A neutral missing Ge atom in GeSi3 (R-3) (32 atoms per supercell) was studied in BLYP, where its average DOS within approximately ±0.4 eV of the Fermi level equals 0.201 states/eV per atom.

A substitutional W impurity at the Ti site in TiZrC2 (R-3m) (dopant: W, 25%) was studied in r2SCAN, where its average DOS within approximately ±0.4 eV of the Fermi level equals 0.235 states/eV per atom.

Within r2SCAN, Nb2CSn MAX phase (P63/mmc) is found to have an average DOS within approximately ±0.4 eV of the Fermi level of 0.459 states/eV per atom.

Within PBE, a neutral missing Sb atom in Au3La2Sb (Pmm2) (biaxially strained by +1% in the (001) plane (ordered-cell indices), supercell of 24 atoms) is found to have an average DOS within approximately ±0.4 eV of the Fermi level of 0.614 states/eV per atom.